Computed values

| crystal | symmetry | functional | remark | WTi2SiC4–NbTi2SiC4 mixing energy (Pm endmembers as reference) [meV per atom] |
|---|---|---|---|---|
| Ti4WNbSi2C8 | Pm | PBEsol | doubtful: the cell and its end members may not have kept one structure | 23.21 |